When HfCl4 adsorbed on amorphous InGaZnO$_4$ with 6.9 OH/nm² (1.16 nm² cell, gas at 10 Pa) is calculated with transition-state theory on rev-vdW-DF2//r2SCAN+rVV10 (remark: not checked against measurements; includes a rearrangement of the surface; one patch of a glass that a learned potential made; the adsorbed molecule has a nearly broken bond; the slab has a lower form), the log10(equilibrium coverage) of the molecularly adsorbed species at 250 °C, as a fraction of sites and with reactions neglected is 0.0.

When the gas-phase dissociative ionization e⁻ + BCl2(NEtMe) → BCl(NEtMe)⁺ + Cl + 2 e⁻ is calculated with r2SCAN-D4//ωB97X-D3(BJ) (remark: not checked against measurements), the thermochemical threshold E$_{th}$(0 K) is 11.38 eV.

When the reaction AlH(N(CH3)2)2* → Al(N(CH3)2)2* + H* on Al-terminated θ-CuAl2(001) is calculated with rev-vdW-DF2, the d$_{TS}$(Al-H), breaking bond is 2.56 angstrom, the magnitude of the TS imaginary frequency with the slab atoms held fixed is 47 cm^-1, the net Bader charge on the adsorbate in the activated complex is -1.07 e and the ZPE(TS) − ZPE(reactant state) is -0.07 eV.

When [Ni(C$_3$H$_3$O$_4$)(H$_2$O)$_4$]⁺(aq) (octahedral, triplet, ligand bound by 2 carboxyl O, protonated at carboxyl O; ligand, in any protonation state: malonate) is calculated with B3LYP-D4/C-PCM with no outer waters, the bond length r(O-H) at the H bearing the most positive charge is 0.978 angstrom, the zero-point energy is 433.8 kJ mol⁻¹ and the CN(Ni) is 6.

We ran r2SCAN on hexagonal GaN (P63mc) in which S substitutes for 1.39% of the N (dopant concentration 6.1×10²⁰ cm⁻³) (periodic array of neutral dopants, at the undoped r2SCAN lattice, no spin-orbit coupling) (remark: not checked against measurements) and found that its impurity potential seen by electrons 0.65 eV from E$_C$ at a crystal momentum transfer of 0.40 Å⁻¹ (rms matrix element × V$_{cell}$) is 63 eV Å³.

We ran r2SCAN on a Ga atom (bonded to 4 O; 3.39 Å from the defect) at an O vacancy holding one H (charge +1; as H on metal; the missing O was bonded to 3 In and 1 Ga; nearest metals Ga at 1.7 Å, In at 2.2 Å, In at 2.5 Å, Ga at 3.3 Å and In at 3.4 Å) in amorphous In-Ga oxide (In:Ga = 3:1) (remark: not checked against measurements; a learned potential made the glass; without the cell's charged background, about 0.2 eV higher per unit of positive charge; with the core hole its sign may differ) and found that its Ga 1s XPS binding energy shift (initial-state approximation) referenced to the mean of all Ga sites in the defect-free film is 0.02 eV and its initial-state Ga 1s core-level shift (CLS) from the same atom's binding energy in the pristine structure is -0.24 eV.

We ran r2SCAN+rVV10 on vacancy-compensated Dy-doped ZrO$_2$ in the antipolar Pbca structure, 12.5% Dy on cation sites, 3.12% V_O on O sites (stress-free, one quasi-random Zr28Dy4O62 cell) and found that its mean net Bader charge of Dy is 2.20 e, its mean net Bader charge of Zr is 2.68 e and its mean net Bader charge of O is -1.35 e.

When the gas-phase reaction Ge(OMe)4 + NH3 → Ge(NH2)(OMe)3 + MeOH is calculated with CCSD(T)//PBE0-D3(BJ) (remark: not checked against measurements; the barrier from the reactants' complex may be much higher), the one-step activation enthalpy at 298 K relative to the separated reactants is 74.2 kJ mol⁻¹.

We ran ωB97X-D3(BJ) on gaseous TaCl5(C2H4)⁻ (doublet, anion of: pentachloro(ethylene)tantalum) and found that its Ta partial atomic charge (Hirshfeld) is 0.43 e, its minimum Hirshfeld charge on a single Cl atom is -0.31 e, its highest q$_{Hirshfeld}$ among the Cl atoms is -0.24 e, its Hirshfeld charge on the C2H4 ligand is -0.07 e, its Ta Hirshfeld spin population is 0.61 and its lowest Hirshfeld spin population on a single Cl atom is 0.00.

When an isolated pair of neutral Kr and Ru atoms (lowest electronic state found, relative to the separate atoms) is calculated with scalar-relativistic Hartree-Fock (remark: not checked against measurements), the E$_{int}$ at R = 0.8 Å is 483.1 eV, the E$_{int}$ at R = 0.9 Å is 307.0 eV, the E$_{int}$ at R = 1 Å is 195.4 eV, the E$_{int}$ at R = 1.1 Å is 125.9 eV, the E$_{int}$ at R = 1.2 Å is 82.41 eV and the E$_{int}$ at R = 1.3 Å is 55.04 eV.

We ran B3LYP-D4/C-PCM on the first transition state in the aqueous cleavage of the Hf-O bond of Hf(OH)3-OHf(OH)3 (a cluster model of HfO2) by HF with H3O⁺ (3 further explicit waters, etchant at 1 mol/L, its parts already together, a path on which the metal first binds the new group; at this point: Hf-F forms) and found that its r(Hf–O_leaving) is 2.130 angstrom, its imag. freq. (abs. value) is 135 cm^-1, its r(Hf–F, forming) is 2.859 angstrom and its ∠(forming bond, bond to LG) is 67 deg.

When the gas-phase reaction Ti(C5Me5)Cl3 → Ti(C5Me5)Cl2 + Cl is calculated with a collision-limit estimate on PBE0-D3(BJ) (remark: not checked against measurements), the log10 of the upper-bound first-order rate constant (s⁻¹) in the high-pressure limit at 200 °C is -22.6, the log10 of the upper-bound first-order rate constant (s⁻¹) in the high-pressure limit at 300 °C is -15.7 and the log10 of the upper-bound first-order rate constant (s⁻¹) in the high-pressure limit at 400 °C is -10.8.